Calculated properties

With DFT (r2SCAN), we obtain for C₄KTl in No. 164 a computed band gap of 0.00 eV.

With hybrid DFT (HSE06), we obtain for potassium amide (KNH₂) in No. 11 a computed least direct gap of 3.62 eV.

With DFT (r2SCAN), we obtain for As₂KNaZn₂ in No. 164 an energy of formation of -0.57 eV per atom.

With DFT (r2SCAN), we obtain for AuI₃La₄O₄ in No. 38 a mean electron mass of 0.89 electron masses.